Simulation summary

formula & system & method & remark & final E_k(remaining atoms) at t = 291 fs [eV] & ΔE_pot(t_end = 291 fs) [eV] & E_diss (damping into the surrounding solid, end of the 291 fs run) [eV] \\
\hline
bare α-SiO2 (quartz) (0001), siloxane-closed & one impact of a neutral 25 eV Ne atom, incident along the normal, aimed at a point 0.1 Å from the highest Si atom, on a line that passes 1.57 Å from O at the top and 1.51 Å from O 0.1 Å below the top, slab at 0 K & r2SCAN molecular dynamics & one trajectory, not a mean & 5.11 & 5.90 & 8.33 \\